DFT results

Crystal & Symmetry & Theory & Result \\
\hline
Mg$_{3}$Ga$_{2}$Sn$_{2}$ & C2/m & r2SCAN & Sn 5p orbital occupancy per atom 3.5; normalized first moment of the occupied Sn 5p projected density of states about E$_{F}$ -2.51 eV \\
C$_{15}$H$_{19}$ClO$_{3}$ & P$\bar{1}$ & r2SCAN+rVV10 & Cl 3p orbital occupancy per atom 5.1; chlorine 3p band centre (filled states only, valence band top at zero) -2.94 eV \\
HoNiGa & Pnma & r2SCAN & Ga 4p orbital occupancy per atom 2.4; normalized first moment of the occupied Ga 4p projected density of states about E$_{F}$ -2.48 eV \\
Ba$_{2}$Au$_{4}$BiSb$_{3}$ & P$\bar{4}$m2 & r2SCAN+rVV10 & Bi 6p orbital occupancy per atom 3.6; normalized first moment of the occupied Bi 6p projected density of states about E$_{F}$ -3.24 eV; Sb 5s orbital occupancy per atom 1.8; normalized first moment of the occupied Sb 5s projected density of states about E$_{F}$ -9.57 eV; Sb 5p orbital occupancy per atom 3.9; normalized first moment of the occupied Sb 5p projected density of states about E$_{F}$ -3.26 eV \\
V2OF5 & P1 & r2SCAN+U & V 3d orbital occupancy per atom 2.9; vanadium 3d band centre (filled states only, valence band top at zero) -3.27 eV; O 2p orbital occupancy per atom 4.6; oxygen 2p band centre (filled states only, valence band top at zero) -4.01 eV; F 2p orbital occupancy per atom 5.6; fluorine 2p band centre (filled states only, valence band top at zero) -5.10 eV \\
MgZrPtZn & F-43m & r2SCAN & Zr 4d orbital occupancy per atom 3.6; normalized first moment of the occupied Zr 4d projected density of states about E$_{F}$ -2.22 eV; Pt 5d orbital occupancy per atom 9.1; normalized first moment of the occupied Pt 5d projected density of states about E$_{F}$ -3.61 eV; Zn 3d orbital occupancy per atom 10; normalized first moment of the occupied Zn 3d projected density of states about E$_{F}$ -7.47 eV \\
Sr$_{2}$Cu(SeO$_{3}$)$_{2}$Cl$_{2}$ & P2$_{1}$/c & r2SCAN+U & O 2p orbital occupancy per atom 5.0; oxygen 2p band centre (filled states only, valence band top at zero) -2.94 eV \\
Ti$_{6}$Fe$_{5}$Pt & Cmmm & r2SCAN & Ti 3d orbital occupancy per atom 2.9; normalized first moment of the occupied Ti 3d projected density of states about E$_{F}$ -2.09 eV; Fe 3d orbital occupancy per atom 6.9; normalized first moment of the occupied Fe 3d projected density of states about E$_{F}$ -2.02 eV; Pt 5d orbital occupancy per atom 8.8; normalized first moment of the occupied Pt 5d projected density of states about E$_{F}$ -4.72 eV \\
TiCu$_{5}$Zn$_{2}$ & I4/mmm & r2SCAN & Ti 3d orbital occupancy per atom 3.1; normalized first moment of the occupied Ti 3d projected density of states about E$_{F}$ -2.06 eV; Cu 3d orbital occupancy per atom 9.7; normalized first moment of the occupied Cu 3d projected density of states about E$_{F}$ -3.36 eV; Zn 3d orbital occupancy per atom 10; normalized first moment of the occupied Zn 3d projected density of states about E$_{F}$ -7.70 eV \\
LuPdSn & P$\bar{6}$2m & r2SCAN & Sn 5s orbital occupancy per atom 1.3; normalized first moment of the occupied Sn 5s projected density of states about E$_{F}$ -7.91 eV; Sn 5p orbital occupancy per atom 2.9; normalized first moment of the occupied Sn 5p projected density of states about E$_{F}$ -3.03 eV \\
Ag$_{6}$Au$_{3}$In$_{2}$ & C2/m & r2SCAN & Ag 4d orbital occupancy per atom 9.8; normalized first moment of the occupied Ag 4d projected density of states about E$_{F}$ -4.94 eV; Au 5d orbital occupancy per atom 9.7; normalized first moment of the occupied Au 5d projected density of states about E$_{F}$ -4.63 eV; In 5s orbital occupancy per atom 1.4; normalized first moment of the occupied In 5s projected density of states about E$_{F}$ -6.04 eV \\
UBa$_{3}$NaS$_{6}$ & R-3c & r2SCAN+rVV10 & Ba 5p orbital occupancy per atom 6.0; barium 5p band centre (filled states only, valence band top at zero) -12.31 eV; U 6d orbital occupancy per atom 2.8; U 5f orbital occupancy per atom 2.9; uranium 5f band centre (filled states only, valence band top at zero) -0.93 eV; S 3p orbital occupancy per atom 5.0 \\
Ti$_{2}$RhGa & P4/mmm & r2SCAN & Ti 3d orbital occupancy per atom 2.9; normalized first moment of the occupied Ti 3d projected density of states about E$_{F}$ -1.91 eV; Rh 4d orbital occupancy per atom 8.3; normalized first moment of the occupied Rh 4d projected density of states about E$_{F}$ -3.04 eV; Ga 4s orbital occupancy per atom 1.2; normalized first moment of the occupied Ga 4s projected density of states about E$_{F}$ -7.23 eV \\
C$_{4}$H$_{20}$MnN$_{4}$Te$_{2}$ & C2/c & r2SCAN+rVV10 & C 2p orbital occupancy per atom 3.1; carbon 2p band centre (filled states only, valence band top at zero) -6.96 eV; Te 5s orbital occupancy per atom 1.9; tellurium 5s band centre (filled states only, valence band top at zero) -10.61 eV; Te 5p orbital occupancy per atom 4.7; tellurium 5p band centre (filled states only, valence band top at zero) -1.95 eV \\
C$_{4}$H$_{12}$B$_{10}$O$_{4}$ & P$\bar{1}$ & r2SCAN+rVV10 & O 2p orbital occupancy per atom 4.7; oxygen 2p band centre (filled states only, valence band top at zero) -3.18 eV \\
Y4PdGa3 & Pmm2 & r2SCAN & Y 4d orbital occupancy per atom 1.9; normalized first moment of the occupied Y 4d projected density of states about E$_{F}$ -1.67 eV; Pd 4d orbital occupancy per atom 9.2; normalized first moment of the occupied Pd 4d projected density of states about E$_{F}$ -3.38 eV; Ga 4s orbital occupancy per atom 1.1; normalized first moment of the occupied Ga 4s projected density of states about E$_{F}$ -6.23 eV \\
CHKN2 & P212121 & r2SCAN+rVV10 & H 1s orbital occupancy per atom 0.5; hydrogen 1s band centre (filled states only, valence band top at zero) -8.07 eV \\
Mg14FeSn & Amm2 & r2SCAN & Fe 3d orbital occupancy per atom 6.8; normalized first moment of the occupied Fe 3d projected density of states about E$_{F}$ -2.71 eV; Sn 5s orbital occupancy per atom 1.8; normalized first moment of the occupied Sn 5s projected density of states about E$_{F}$ -7.63 eV; Sn 5p orbital occupancy per atom 4.1; normalized first moment of the occupied Sn 5p projected density of states about E$_{F}$ -3.10 eV \\
VRuAu & P4/nmm & r2SCAN & V 3d orbital occupancy per atom 3.9; normalized first moment of the occupied V 3d projected density of states about E$_{F}$ -2.51 eV; Ru 4d orbital occupancy per atom 7.3; normalized first moment of the occupied Ru 4d projected density of states about E$_{F}$ -2.89 eV; Au 5d orbital occupancy per atom 9.7; normalized first moment of the occupied Au 5d projected density of states about E$_{F}$ -4.31 eV \\
GdCuO$_{3}$ & Pnma & r2SCAN & Gd 5d orbital occupancy per atom 1.2; gadolinium 5d band centre (filled states only, valence band top at zero) -2.89 eV; Gd 4f orbital occupancy per atom 7.1; gadolinium 4f band centre (filled states only, valence band top at zero) -2.36 eV; Cu 3d orbital occupancy per atom 9.0; copper 3d band centre (filled states only, valence band top at zero) -2.98 eV \\
UGeO4 & I41/a & r2SCAN+U & U 6d orbital occupancy per atom 1.4; uranium 6d band centre (filled states only, valence band top at zero) -4.93 eV; U 5f orbital occupancy per atom 2.6; uranium 5f band centre (filled states only, valence band top at zero) -0.99 eV; Ge 4s orbital occupancy per atom 0.5; germanium 4s band centre (filled states only, valence band top at zero) -8.56 eV \\
Y10Si17 & Imm2 & r2SCAN & Y 4d orbital occupancy per atom 2.3; normalized first moment of the occupied Y 4d projected density of states about E$_{F}$ -2.61 eV; Si 3p orbital occupancy per atom 2.9; normalized first moment of the occupied Si 3p projected density of states about E$_{F}$ -3.70 eV \\
Fe$_{6}$NiRh$_{5}$ & Immm & r2SCAN & Fe 3d orbital occupancy per atom 6.4; normalized first moment of the occupied Fe 3d projected density of states about E$_{F}$ -3.91 eV; Ni 3d orbital occupancy per atom 8.9; normalized first moment of the occupied Ni 3d projected density of states about E$_{F}$ -2.18 eV; Rh 4d orbital occupancy per atom 8.4; normalized first moment of the occupied Rh 4d projected density of states about E$_{F}$ -3.36 eV \\
C$_{30}$H$_{38}$O$_{6}$ & P$\bar{1}$ & r2SCAN+rVV10 & C 2p orbital occupancy per atom 2.8; carbon 2p band centre (filled states only, valence band top at zero) -4.73 eV; H 1s orbital occupancy per atom 0.7; hydrogen 1s band centre (filled states only, valence band top at zero) -5.14 eV; O 2p orbital occupancy per atom 4.5; oxygen 2p band centre (filled states only, valence band top at zero) -4.31 eV \\
Zr$_{3}$Zn$_{2}$ & P4/mmm & r2SCAN & Zr 4d orbital occupancy per atom 3.4; normalized first moment of the occupied Zr 4d projected density of states about E$_{F}$ -1.57 eV; Zn 3d orbital occupancy per atom 9.9; normalized first moment of the occupied Zn 3d projected density of states about E$_{F}$ -7.31 eV \\
Mg$_{5}$Rh$_{6}$Si & Cmmm & r2SCAN & Rh 4d orbital occupancy per atom 8.8; normalized first moment of the occupied Rh 4d projected density of states about E$_{F}$ -2.09 eV; Si 3p orbital occupancy per atom 2.9; normalized first moment of the occupied Si 3p projected density of states about E$_{F}$ -4.10 eV \\
CuU$_{3}$O$_{10}$ & P$\bar{1}$ & r2SCAN+U & Cu 3d orbital occupancy per atom 9.1; copper 3d band centre (filled states only, valence band top at zero) -3.31 eV; U 6d orbital occupancy per atom 1.6; uranium 6d band centre (filled states only, valence band top at zero) -3.68 eV; U 5f orbital occupancy per atom 2.5; uranium 5f band centre (filled states only, valence band top at zero) -2.30 eV \\
TiNiAl & P$\bar{6}$2m & r2SCAN & Ti 3d orbital occupancy per atom 2.9; normalized first moment of the occupied Ti 3d projected density of states about E$_{F}$ -2.11 eV; Ni 3d orbital occupancy per atom 8.8; normalized first moment of the occupied Ni 3d projected density of states about E$_{F}$ -2.61 eV; Al 3p orbital occupancy per atom 2.6; normalized first moment of the occupied Al 3p projected density of states about E$_{F}$ -3.33 eV \\
Ti$_{6}$AuGa$_{5}$ & Immm & r2SCAN & Ga 4p orbital occupancy per atom 2.5; normalized first moment of the occupied Ga 4p projected density of states about E$_{F}$ -3.22 eV \\
C$_{14}$H$_{16}$Cl$_{2}$GaNP$_{2}$S$_{2}$ & P$\bar{1}$ & r2SCAN+rVV10 & N 2p orbital occupancy per atom 4.3; nitrogen 2p band centre (filled states only, valence band top at zero) -2.57 eV; H 1s orbital occupancy per atom 0.7; hydrogen 1s band centre (filled states only, valence band top at zero) -4.82 eV; Ga 4s orbital occupancy per atom 0.9; gallium 4s band centre (filled states only, valence band top at zero) -7.54 eV \\
Ca$_{3}$Ac$_{2}$Sb$_{3}$O$_{14}$ & C2/m & r2SCAN & Sb 5p orbital occupancy per atom 1.1; normalized first moment of the occupied Sb 5p projected density of states about E$_{F}$ -4.22 eV; O 2p orbital occupancy per atom 5.0; normalized first moment of the occupied O 2p projected density of states about E$_{F}$ -1.79 eV \\
Fe$_{2}$Ru$_{3}$Ir$_{7}$ & Fmmm & r2SCAN & Fe 3d orbital occupancy per atom 6.5; normalized first moment of the occupied Fe 3d projected density of states about E$_{F}$ -3.48 eV; Ru 4d orbital occupancy per atom 7.2; normalized first moment of the occupied Ru 4d projected density of states about E$_{F}$ -3.12 eV; Ir 5d orbital occupancy per atom 7.9; normalized first moment of the occupied Ir 5d projected density of states about E$_{F}$ -3.72 eV \\